Within PBEsol, the band of the bend of SiH bonded to three Ir (the lower in wavenumber of 2 such; one mode per cell) at the reacting site after the step SiH2Cl* → SiH2* + Cl* (earlier: SiH2Cl2 dissociates at its bond to Cl) on adsorbate-free Ir(111) (simulation cell of 1.0 nm²) (remark: such values missed their lab check in r2SCAN+rVV10; one H had left the Si atom beforehand, which the equation doesn't show; the product may have lower forms) is found to have a harmonic wavenumber of 500 cm-1.

Within HSE06 on r2SCAN geometries, a Zn atom (bonded to 4 O; to 5 O without the defect; 2.95 Å from the defect) at an O vacancy holding one H (charge -1; as H on metal; the missing O was bonded to 2 In and 1 Zn; nearest metals In at 1.7 Å, Zn at 1.8 Å, In at 2.6 Å, Zn at 2.8 Å and In at 3.0 Å) in amorphous In-Zn oxide (In:Zn = 1:5) (remark: such values missed their lab check; a learned potential made the glass; it may ionize in a larger cell; metals trap two of the electrons, and in HSE06 such forms are almost never as stable as charge +1) is found to have a quadrupole coupling C_Q of ⁶⁷Zn of 18.3 MHz.

gaseous RuH3F2 was studied in ωB97M-V//ωB97X-D3(BJ), where its ground-state spin multiplicity equals 2.

Intact adsorbed RuO4 on pristine (0001) facet of hexagonal-phase La₂O₃ (θ = 0.83 nm⁻²) was studied in r2SCAN on r2SCAN+rVV10 geometries, where its shift of the vacuum level by the adsorbate (relative to the adsorbate-free surface) equals 0.72 eV.

A gain peak (mostly the umbrella of CH3 bonded to Al; the lower in wavenumber of 2 such) in the infrared difference spectrum (after less before, reacting groups only, field normal to the surface, 20 cm-1 line width) of the step O-SiMe3* + Al2Me6 → O-Al2Me5* + SiMe4 (earlier: SiMe3(NMe2) binds at O-H and loses NMe2 as HNMe2) on hydroxylated α-Al2O3(0001), with 15.3 bridging OH per nm² (1.4 nm² cell) was studied in r2SCAN+rVV10 (remark: such values missed their lab check in r2SCAN+rVV10; the product may have lower forms), where its harmonic wavenumber equals 1210 cm-1.

Within HISS + transition-state theory with r2SCAN prefactors, interstitial H in amorphous InGaZnO4 of low density (5.24 g/cm³) (168-atom sample no. 8) (remark: a learned potential made the glass; the activation energy is too high, to judge by measurements) is found to have a log10 of the diffusivity's Arrhenius prefactor in cm²/s (charge +1, 100 to 400 °C) of -1.2.

One impact of a neutral 25 eV Ar atom on hydroxylated monoclinic HfO₂(1̄11) with 2.3 singly coordinated and 2.3 bridging OH per nm², after OH-for-Cl exchange at 3.1 per nm² (incident normal to the surface, aimed at a point 0.1 Å from the highest Hf atom, on a line 1.87 Å from O at the top and 0.10 Å from Hf 1.0 Å under the top, slab at 0 K, depths below the host's highest atom, with negative values above it) was studied in r2SCAN molecular dynamics (remark: the total energy wasn't well conserved; one trajectory, not a mean), where its gain in potential energy (at 36.8 fs) equals 12.01 eV, its gain in potential energy (at 47 fs) equals 3.03 eV, its gain in potential energy (at 56 fs) equals 3.94 eV, its gain in potential energy (at 65 fs) equals 5.07 eV, its gain in potential energy (at 74 fs) equals 5.86 eV and its gain in potential energy (at 114.5 fs) equals 9.38 eV.

The etch step (*O)SiF3 + Cl(g) → *O• + SiClF3(g) (Cl• breaking the last Si-O back bond, from the Si side; once the site has reacted with 1 HF) on F-decorated α-quartz SiO₂(0001), 9.7 F per nm² (cell area 1.44 nm²) was studied in r2SCAN+rVV10 (remark: without the halogen atom's spin-orbit coupling), where its zero-point correction to the transition-state energy (relative to the separated reactants) equals -0.04 eV, its zero-point correction to the adsorption energy before reaction equals 0.01 eV and its zero-point correction to the reaction energy (from the separated reactants to the separated products) equals -0.04 eV.

A manganese substitutional on silicon (Mn_Si) in sinoite (N₂OSi₂) (charge +1, spin 1, about C1 symmetry, nucleus: N with 1 Mn at 1.76 Å and 2 Si at 1.76 Å, 1.76 Å from the atom with the most spin, the higher in isotropic coupling's size of 2 such) was studied in DD-PBE0 on HSE06 geometries (remark: the sign means little, as η is near 1), where its quadrupole coupling eQVzz/h of ¹⁴N equals 1.88 MHz.

A platinum substitutional on aluminum (Pt_Al) in 2H-AlN (charge -2, spin 1/2, about C1 symmetry, nucleus: Al with 4 N at 1.88 to 1.89 Å, 5.08 Å from the atom with the most spin) was studied in DD-PBE0 on HSE06 geometries, where its quadrupole coupling eQVzz/h of ²⁷Al equals 0.21 MHz and its net spin on the atom (in its Voronoi cell) equals 0.003 electrons.

The reaction O-H* + TiI4 → O-TiI3* + HI (first ligand exchange) on hydroxylated anatase-phase TiO₂ (001), terminal OH site density 4.7 per nm² (surface supercell of 1.28 nm²) was studied in transition-state theory on RPBE//r2SCAN+rVV10 (remark: r2SCAN+rVV10 missed its lab check on barriers; a lower path may exist; the saddle may be that of another motion; this method's largest rise lies between other states), where its log10 of the rate of crossing the barrier in s⁻¹ (from the gas at 1 Torr, per free site, 100 °C) equals -15.4, its log10 of the rate of crossing the barrier in s⁻¹ (from the gas at 1 Torr, per free site, 200 °C) equals -12.2, its log10 of the rate of crossing the barrier in s⁻¹ (from the gas at 1 Torr, per free site, 300 °C) equals -10.1 and its log10 of the rate of crossing the barrier in s⁻¹ (from the gas at 1 Torr, per free site, 400 °C) equals -8.6.

Within r2SCAN on HSE06 geometries, the manganese–vacancy complex (Mn_Ga–V_N) in wurtzite GaN (charge +3, spin 2, about Cs symmetry, nucleus: Ga with 4 N at 1.93 to 1.99 Å, 3.12 Å from the atom with the most spin, mean of 2 alike) (remark: the isotropic part lacks core polarization; in a test radical the isotropic part was over 25% off the all-electron value) is found to have an isotropic ⁶⁹Ga hyperfine coupling a of 18.3 MHz and an axial ⁶⁹Ga hyperfine coupling b (A∥ = a + 2b) of 1.28 MHz.

SZn (P6₃mc, #186) (hexagonal wurtzite, tensile loading parallel to [21̄1̄0], cell otherwise free to deform) was studied in r2SCAN, where its distance between the Zn-S neighbours that the load stretches most (at 27.5% tensile strain) equals 2.612 Å, its distance between the Zn-S neighbours that the load stretches most (at 30% tensile strain) equals 2.646 Å and its distance between the Zn-S neighbours that the load stretches most (at 32.5% tensile strain) equals 2.680 Å.

A Zn atom (bonded to 4 O; 3.31 Å from the defect) at an O vacancy (charge +2; the missing O was bonded to 2 In and 2 Zn; nearest metals Zn at 1.7 Å, In at 2.2 Å, In at 2.3 Å, Zn at 2.9 Å and Zn at 3.2 Å) in a-In-Zn-O (cation ratio In:Zn = 1:2) was studied in r2SCAN (remark: such values missed their lab check; a learned potential made the glass), where its quadrupole coupling C_Q of ⁶⁷Zn equals 25.3 MHz and its field-gradient asymmetry η equals 0.26.

Within r2SCAN, the aluminum–hydrogen complex (Al_Ti–Hᵢ) in tetragonal O₃SrTi (charge 0, C1 but nearly Cs symmetry, local vibrational mode: the highest of 3, mainly a stretch of O-H) (remark: the perfect host has unstable modes in r2SCAN) is found to have an isotope shift of the harmonic wavenumber (D in place of the defect's H) of -978.6 cm-1, a harmonic H/D wavenumber ratio (D in place of the defect's H) of 1.374 and an isotope shift of the harmonic wavenumber (¹⁸O in place of ¹⁶O at an O 0.97 Å from the defect's H) of -11.5 cm-1.

Within PBEsol on r2SCAN+rVV10 geometries, an isolated slab with 6 metal-atom layers built from bulk antipolar Pbca ZrO₂ in the (100) orientation (HF adsorbed on both surfaces at 2 per 27 Å² each, indexed to lattice parameters 10.1, 5.3 and 5.1 Å) (remark: not checked against measurements; the bare film is only metastable) is found to have an energy change from the bare film (per HF taken up, negative if favorable) of -2.130 eV.